Computed values

Crystal	Symmetry	System	Method	Result
LiPtGa2	Fm-3m	Sn substituting for Ga, 1 in 16	SCAN	average DOS within approximately ±0.4 eV of the Fermi level 0.218 states/eV per atom
ScMnSi	P-62m	As substituting for Si (next to 3 Mn and 6 Sc), 16.7% As	GGA-PBEsol	average DOS within approximately ±0.4 eV of the Fermi level 0.614 states/eV per atom; spin polarization P close to the Fermi level -25.50 %; total magnetization of the cell 11.92 μB; max. atomic spin moment ms 2.142 μB